the intermediate in the aqueous oxidation of the Si-Ge bond of Si(OH)3-GeH3 (a cluster model of SiGe) by H2O2 with HF, 3 further explicit waters, etchant at 1 mol/L, its parts already together, multistep oxidation; at this point: adduct; B3LYP-D4/C-PCM; r(Si–Ge_leaving): 2.424 Å
fluorinated wurtzite ZnO(10-10) with 11.9 F/nm², ligand transfer F* + SiF3Cl → Cl* + SiF4, which hands Cl to a top Zn atom (originally bonded to 4 F and 1 O), simulation cell with a 1.34 nm² cross-section parallel to the surface; RPBE//r²SCAN+rVV10 (remark: r2SCAN+rVV10 missed its lab check on barriers; a higher saddle may lie on the way; other bonds change too; the saddle covers only a later part of the step; the saddle may be that of another motion; the surface is metastable, as it has a lower form); forward barrier measured from an intermediate: 0.19 eV; transition state energy with respect to the separated reactants: 1.85 eV